Computed values

## hydroxylated α-cristobalite SiO2(101) (4.9 OH/nm², single silanols), etch step (*O)3SiH + HF(g) + H2O(g) → (*O)3SiF + H2(g) + H2O(g) (HF replacing H, with H2O as the proton's relay), supercell cross-section 1.63 nm²
r2SCAN+rVV10 results
Si-F distance at the transition state (a bond that the reaction forms): 1.80 Å
O-H distance at the transition state (a bond that the reaction forms): 1.00 Å
H-H distance at the transition state (a bond that the reaction forms): 1.34 Å
fluorine–hydrogen separation in the transition state for the bond that breaks: 1.60 Å
oxygen–hydrogen separation in the transition state for the bond that breaks: 1.03 Å
silicon–hydrogen separation in the transition state for the bond that breaks: 1.55 Å

## Si(100)-(2×1), with one H on each dimer atom, etch step (*Ge)2(*GeH)SiF + HF(g) → (*Ge)(*GeH)SiF2 + *GeH (HF breaking the Si-Ge back bond; Ge in place of three of the site's Si neighbours), 1.18 nm² cell
r2SCAN+rVV10 results
Si-F separation at the saddle point (bond formed in the reaction): 1.93 Å
Ge-H separation at the saddle point (bond formed in the reaction): 1.92 Å
fluorine-hydrogen distance in the transition-state geometry, for the bond that breaks: 1.07 Å
silicon-germanium distance in the transition-state geometry, for the bond that breaks: 2.80 Å
lower limit of the imaginary vibrational frequency at the transition state: 466 cm^-1